Simulation summary

Zr2SeS2 (Fddd) | r²SCAN+rVV10 | net magnetic moment μ: 0.0 μB per atom
CuPd4 (I4/m) | DFT (r2SCAN) | net magnetic moment μ: 0.2 μB per atom
Zn4Hg3Mg8CaS16 (I-4m2) | r²SCANh | net magnetic moment μ: 0.0 μB per atom
CoMoP2 (P6_3/mmc) | DFT (r2SCAN) | net magnetic moment μ: 0.0 μB per atom
CS2 (Cmce) | r²SCAN+rVV10 | net magnetic moment μ: 0.0 μB per atom
Mo12In11SbO48 (C2/m) | r²SCAN+U (remark: the magnetic order is undecided) | net magnetic moment μ: 0.0 μB per atom
Li2Ag5Cd (Pbam) | DFT (r2SCAN) | net magnetic moment μ: 0.0 μB per atom
Cu2RbSe2 (I4/mmm) | r²SCAN+rVV10 | net magnetic moment μ: 0.0 μB per atom